YScTa (space group I4mm) by PBEsol → Debye temperature derived from elastic moduli 231.0 K
LiAsN2 (space group I-42d) by PBEsol → Debye temperature derived from elastic moduli 586.8 K
CSi11 (space group Pmm2) by PBEsol → Debye temperature derived from elastic moduli 648.6 K
Ag2PbSnS2Se2 (space group C2) by SevenNet-0 (machine-learned potential) → Debye temperature derived from elastic moduli 131.3 K
ZrAuGa2 (space group P4/mmm) by HSE06 → Debye temperature derived from elastic moduli 299.1 K
Cd3Hg3Se2S4 (space group Cm) by PBEsol → Debye temperature derived from elastic moduli 174.6 K
Ca3YLu2Co6 (space group Cmmm) by PBEsol → Debye temperature derived from elastic moduli 298.2 K
TaPtCu (space group P-6m2) by PBEsol → Debye temperature derived from elastic moduli 311.9 K
ScAgSe2 (space group P-421m) by PBEsol → Debye temperature derived from elastic moduli 272.2 K
Cs3Na3P2 (space group R-3m) by PBEsol → Debye temperature derived from elastic moduli 123.2 K
TaV3Mo4 (space group Pmmm) by PBEsol → Debye temperature derived from elastic moduli 380.2 K
KLaSnF6 (space group P3) by PBEsol → Debye temperature derived from elastic moduli 277.5 K
Nb2MoRu (space group P4/mmm) by r2SCAN → Debye temperature derived from elastic moduli 433.0 K
La2Ti4PdRh3 (space group Amm2) by PET-MAD-S 1.6 (machine-learned potential) → Debye temperature derived from elastic moduli 243.0 K
TlInSeBr6 (space group I-4) by PBEsol → Debye temperature derived from elastic moduli 102.4 K
Ni2CuSn (space group I-4m2) by PBEsol → Debye temperature derived from elastic moduli 328.1 K
NbV2Ga3 (space group C2/m) by PBEsol → Debye temperature derived from elastic moduli 391.5 K
Cs4Li4Te3S (space group I4mm) by PBEsol → Debye temperature derived from elastic moduli 161.7 K
CsLiBr2 (space group P4/mmm) by PBEsol → Debye temperature derived from elastic moduli 144.1 K
SrCaHf2O6 (space group Pmc21) by PBEsol → Debye temperature derived from elastic moduli 501.2 K
Ga2AlBSb4 (space group P3m1) by HSE06 → Debye temperature derived from elastic moduli 301.2 K
Ca2SrWO6 (space group C2/m) by HSE06 → Debye temperature derived from elastic moduli 406.0 K
TiCuGa2 (space group P4/mmm) by HSE06 → Debye temperature derived from elastic moduli 435.3 K
AgAlSiSe4 (space group I-4) by PBEsol → Debye temperature derived from elastic moduli 220.2 K
BaMgOS (space group P63mc) by PBEsol → Debye temperature derived from elastic moduli 297.6 K
GaAl3N3P (space group Amm2) by PET-OMat-S (machine-learned potential) → Debye temperature derived from elastic moduli 655.4 K
NaLiZnSe2 (space group P3m1) by PBEsol → Debye temperature derived from elastic moduli 271.0 K
Ba4In2AlGaO10 (space group Imm2) by SevenNet-0 (machine-learned potential) → Debye temperature derived from elastic moduli 371.4 K
Mo3Ni2 (space group C2/m) by r2SCAN → Debye temperature derived from elastic moduli 452.8 K
Tl2AlH5 (space group P4/mmm) by HSE06 → Debye temperature derived from elastic moduli 189.3 K
BaCu2 (space group P6/mmm) by HSE06 → Debye temperature derived from elastic moduli 200.2 K
ZrPbTeSe6 (space group Cm) by MACE-MPA-0 (machine-learned potential) → Debye temperature derived from elastic moduli 122.0 K